Calculated properties

- NbW₃S₃Se₅ in Pm, No. 6: DFT (LDA) density of states N(E) averaged over approximately E_F ± 0.4 eV 0.251 states/eV per atom
- Cd₅HgTe₆ in C2/m, No. 12: revTPSS density of states N(E) averaged over approximately E_F ± 0.4 eV 0.184 states/eV per atom
- Mo₃ReS₈ in Pmm2, No. 25, +0.5% axial strain in the [010] direction: PBE+D3(BJ) density of states N(E) averaged over approximately E_F ± 0.4 eV 0.241 states/eV per atom
- Ti2Ni2GeSi in P21/m: DFT-PBEsol (remark: doubtful: the average over energy may be far from the value at the Fermi level itself, and can even change the other way) density of states N(E) averaged over approximately E_F ± 0.4 eV 0.539 states/eV per atom
- TaW2MoS8 in Pmm2: DFT (r2SCAN) density of states N(E) averaged over approximately E_F ± 0.4 eV 0.247 states/eV per atom
- Al₄N₃P in P3m1, No. 156: PBE+D3(BJ) (remark: doubtful) density of states N(E) averaged over approximately E_F ± 0.4 eV 0.372 states/eV per atom
- SiMo4Ge7 in Pm, +4.5% biaxial strain in the (001) plane, other dimensions held: DFT-PBEsol density of states N(E) averaged over approximately E_F ± 0.4 eV 0.183 states/eV per atom, energy difference ΔE with respect to the unstrained lattice 70.10 meV per atom, average in-plane stress (tensile positive) 14.77 GPa
- nickel in I4/mmm, No. 139: WC (remark: doubtful) density of states N(E) averaged over approximately E_F ± 0.4 eV 2.128 states/eV per atom
- WMo₂ReS₈ in P6̄m2, No. 187, +3% axial strain in the [112̄0] direction: GFN1-xTB (tight binding) density of states N(E) averaged over approximately E_F ± 0.4 eV 0.203 states/eV per atom, energy difference ΔE with respect to the unstrained lattice 5.589 meV per atom, applied uniaxial stress (σ > 0 for tension) 3.428 GPa
- Pd2Ni2GeSi in P-6: DFT-PBE density of states N(E) averaged over approximately E_F ± 0.4 eV 0.287 states/eV per atom
- RhCu5Al6 in Pmmm: r2SCAN+SOC (remark: doubtful) density of states N(E) averaged over approximately E_F ± 0.4 eV 0.213 states/eV per atom
- ordered TiGe₀.₅Si₁.₅ in C222, No. 21: DFT (r2SCAN) density of states N(E) averaged over approximately E_F ± 0.4 eV 0.334 states/eV per atom
- ZrSi₅C₃Ge₃ in Pm, No. 6: revPBE density of states N(E) averaged over approximately E_F ± 0.4 eV 0.324 states/eV per atom
- simple cubic elemental antimony: revPBE (remark: doubtful) density of states N(E) averaged over approximately E_F ± 0.4 eV 0.493 states/eV per atom
- NaYPd10 in P6/mmm, +1.6% uniaxial strain along [0001]: DFT-PBE density of states N(E) averaged over approximately E_F ± 0.4 eV 0.819 states/eV per atom
- CrHf₄NbN₆ in P3̄m1, No. 164, +2.4% axial strain in the [0001] direction: DFT (LDA) density of states N(E) averaged over approximately E_F ± 0.4 eV 0.332 states/eV per atom, DOS spin polarization near E_F -3.88 %, largest on-site spin moment 1.829 Bohr magnetons
- Fe in Im-3m, spins ferromagnetic: DFT-PBEsol density of states N(E) averaged over approximately E_F ± 0.4 eV 0.884 states/eV per atom, DOS spin polarization near E_F 37.13 %, largest on-site spin moment 2.116 Bohr magnetons; vs observed: Fe (bcc, Im-3m): ordered moment = 2.2 μB (for Fe, 0 K, neutron diffraction)
- CoNi₃Si₈ in Cmmm, No. 65: WC density of states N(E) averaged over approximately E_F ± 0.4 eV 0.210 states/eV per atom
- HfZrTi₂N₂ in P2₁, No. 4, (010) plane strained biaxially by -3.6%: DFT (r2SCAN) density of states N(E) averaged over approximately E_F ± 0.4 eV 0.483 states/eV per atom
- NbW3Se8 in Pmm2: DFT (r2SCAN) (remark: doubtful) density of states N(E) averaged over approximately E_F ± 0.4 eV 0.247 states/eV per atom
- NbSi₃C₂Ge₂ in P3m1, No. 156, with the lattice vectors of PbSi₃C₂Ge₂: rev-vdW-DF2 density of states N(E) averaged over approximately E_F ± 0.4 eV 0.433 states/eV per atom
- HfZr₃AlN₃ in P6̄m2, No. 187: DFT-PBEsol density of states N(E) averaged over approximately E_F ± 0.4 eV 0.250 states/eV per atom
- Ta₂Nb₃TiC₆ in Pm, No. 6, -3.6% strain along [010], no Poisson relaxation: DFT-PBEsol density of states N(E) averaged over approximately E_F ± 0.4 eV 0.326 states/eV per atom, energy difference ΔE with respect to the unstrained lattice 29.48 meV per atom, applied uniaxial stress (σ > 0 for tension) -24.77 GPa
- Sr3Ru2O5Br2 in I4/mmm: DFT-PBEsol density of states N(E) averaged over approximately E_F ± 0.4 eV 0.618 states/eV per atom